DFT results

Sc3NiCu2 (Cmmm), (010) surface, 6.7 Å film | DFT (PBEsol) | WF: 3.5 eV
orthorhombic Ta2W5Mo (Pbam), neutral Ta vacancy, 32-atom supercell, elemental reference states | HSE06 hybrid DFT (remark: doubtful: it includes the strain energy of another functional's geometry) | formation energy E_f: 5.8 eV
monoclinic AgInSe2O8 (C2/m), neutral Se self-interstitial, 36-atom supercell, elemental reference states | SevenNet-l3i5 (machine-learned potential) | formation energy E_f: 0.4 eV
Fe9Al7In5 (P1) | HSE06 hybrid DFT | magnetic moment per atom: 1.0 μ_B/atom
orthorhombic Mg2PbSe2Te (Cmc2_1) | SevenNet-0 (machine-learned potential) | V/N: 33 Å^3/atom
orthorhombic CrGaSe3 (Cmc2_1), 2D sheet, 2-layer stack | HSE06 hybrid DFT | computed VBM–CBM gap: 1.3 eV
monoclinic FeIr5 (Cm) | MACE-MPA-0 (machine-learned potential) | heat of formation: 0.0 eV/atom
hexagonal FePt3 (P6_3/mmc), neutral Pt vacancy, supercell of 24 atoms, under platinum-rich conditions | r2SCAN meta-GGA | formation energy E_f: 1.4 eV